Q: What does DFT-LDA give for WSSe (R3m, no. 160) (remark: doubtful: it includes the strain energy of another functional's geometry)?
A: The formation energy from the elements is -0.81 eV per atom.